Calculated properties

crystal & space group & system & functional & electron affinity χ [eV] \\
\hline
ordered HfS$_{1.5}$Se$_{0.5}$ & P2$_{1}$/m, #11 & isolated sheet, 3 layers & HISS & 4.99 \\